Simulation summary

Task: estimate the r²SCAN+rVV10 result for initially clean InP(110) after adsorption of 8.2 Cl atoms per nm² (periodic surface cell, 1.47 nm² in area) (remark: a rebuilt layer, which a real surface needn't reach; from a provisional projection).
Answer: arithmetic mean of the Cl-In ICOHP over added Cl atoms bonded to 1 In -5.49 eV and mean ICOBI per Cl–In bond, added Cl with 1 In neighbors 0.82

Task: estimate the r²SCAN+rVV10 result for hydroxylated bixbyite In2O3(111) [3.4 bridging OH nm⁻², 0.6 OH nm⁻² → Cl] (periodic surface cell, 1.78 nm² in area) (remark: from a provisional projection).
Answer: arithmetic mean of the Cl-In ICOHP over added Cl atoms bonded to 2 In -2.74 eV and mean ICOBI per Cl–In bond, added Cl with 2 In neighbors 0.38